Calculated properties

r2SCAN run on MnFeCo3Ni2Pd (C2/c, monoclinic) finished: average DOS within approximately ±0.4 eV of the Fermi level = 0.641 states/eV per atom, degree of spin polarisation around EF = -56.28 %, highest spin magnetic moment among all atomic sites = 3.682 μB, energy relative to the P-1 ordering = -1.702 meV/atom
PBEsol run on Mo5Ge3 (I4/mcm, tetragonal), +1.5% uniaxial strain along [001], other dimensions held finished: average DOS within approximately ±0.4 eV of the Fermi level = 0.701 states/eV per atom, energy difference ΔE with respect to the unstrained lattice = 3.813 meV/atom, σ (uniaxial, tension positive) = 5.306 GPa
PBEsol run on CrTi5ZrN7 (R3m) finished: average DOS within approximately ±0.4 eV of the Fermi level = 0.402 states/eV per atom, degree of spin polarisation around EF = 1.21 %, highest spin magnetic moment among all atomic sites = 1.944 μB
r2SCAN run on Ag3AlS4 (Pmm2, orthorhombic) finished: average DOS within approximately ±0.4 eV of the Fermi level = 0.635 states/eV per atom, energy relative to the I-42m ordering = 16.66 meV/atom
rVV10 run on W2Re2S3Te5 (P3m1) finished: average DOS within approximately ±0.4 eV of the Fermi level = 0.445 states/eV per atom, degree of spin polarisation around EF = 5.33 %, highest spin magnetic moment among all atomic sites = 0.246 μB
vdW-DF run on Zn3Mn3Se2Te4 (P3m1) finished: average DOS within approximately ±0.4 eV of the Fermi level = 0.469 states/eV per atom, degree of spin polarisation around EF = -78.80 %, highest spin magnetic moment among all atomic sites = 4.643 μB
HSE06 run on IrIn2 (Fddd), -3% biaxial strain in the (001) plane finished: average DOS within approximately ±0.4 eV of the Fermi level = 0.361 states/eV per atom, energy difference ΔE with respect to the unstrained lattice = 29.53 meV/atom, mean biaxial stress (tension positive) = -8.292 GPa
rev-vdW-DF2 run on GaAs5 (Cc, monoclinic), at 8 GPa finished: average DOS within approximately ±0.4 eV of the Fermi level = 0.340 states/eV per atom